r2SCAN+D3(BJ) run on Rb2ReFCl5 (I4mm) finished: highest spin magnetic moment among all atomic sites = 1.610 μB
HSE06 hybrid DFT run on Ta5Sn (010) (Cmmm), 6.8 Å thick layer finished: work function φ = 5.10 eV
BEEF-vdW run on HfB (Cmcm) (remark: doubtful: it includes the strain energy of another functional's geometry) finished: E_f = -0.73 eV per atom; vs lab value: HfB (phase not stated): formation enthalpy = -47 kcal/mol (298 K)
optPBE-vdW run on Lu2Ni2In (100) (P4/mbm), 7.2 Å thick layer finished: work function φ = 3.54 eV